First-principles data

Q: What does r2SCAN give for Hf3Fe2Ni [P4/mmm]?
A: The log moment slope with log volume is 2.64 and the hydrostatic bulk modulus is 153 GPa.